Calculated properties

DFT (r2SCAN) run on FeCoB (space group No. 69), (113) facet, slab: large finished: adsorption energy of F by r2SCAN = -0.931 eV
DFT (r2SCAN) run on RhSnS (space group No. 61) finished: density = 7.56 g/cm³, energy above competing phases = 18 meV/atom, cohesive energy = 4.47 eV/atom
r2SCANh run on La7InAl7HfO24 (space group No. 8) finished: computed band gap = 1.8 eV
DFT (r2SCAN) run on SrCu4As2 (space group No. 166), (0001) facet finished: work function = 2.4 eV
r2SCAN+rVV10 run on Rb2V3O8 (space group P4bm) finished: density = 3.49 g/cm³, energy above competing phases = -15 meV/atom, cohesive energy = 5.63 eV/atom
the study of a defect (r2SCAN, against HSE06's band edges) run on MgBeSn2P4 (space group No. 82), substitutional Ti impurity at the Sn site (Ti_Sn) finished: defect's formation energy in mid-gap, under the growth that favours it = 1.58 eV, defect's formation energy in mid-gap on its cheapest site, under the growth that favours it = 1.58 eV
DFT (r2SCAN) run on beta′-MgAg finished: shear modulus = 32 GPa, Young's modulus = 84 GPa
DFT (r2SCAN) run on CuTi6N4 (space group No. 63) finished: volume = 11 Å³/atom
r2SCAN+rVV10 run on Rb2HgSnTe4 (space group No. 121) finished: energy of the cheapest swap of two unlike atoms = 0.54 eV
DFT (r2SCAN) run on Bi8CoIn3Nb4O28 (space group No. 3), (112) facet, no spin finished: surface energy = 0.9 J/m2
DFT (r2SCAN) run on Zr2Ge (space group I4/mcm), (103) surface finished: surface energy = 2.1 J/m2
HSEsol run on Y7ZnIn8Te16 (space group No. 8) finished: formation energy = -1.0 eV/atom
DFT (r2SCAN) run on eta2-CuAl, (31-3) facet finished: surface energy = 1.4 J/m2
a fit to the RPA's screening (on r2SCAN's bands) run on AgCd2AlTe4 (space group No. 121) finished: inverse range of the screening = 1.14 Å⁻¹
r2SCAN+rVV10 run on cristobalite-like GeSe2 (space group I-42d) finished: density = 4.73 g/cm³, energy above competing phases = -34 meV/atom, cohesive energy = 3.46 eV/atom; vs experiment: GeSe2 (layered, α-GeS2 type, P21/c): density = 4.39 g/cm³; GeSe2 (phase not stated): cohesive energy = 3.14 eV per atom (heats of formation)
DFT (r2SCAN) run on CaYO(BO3) (space group No. 62) finished: electronic permittivity by r2SCAN = 3.14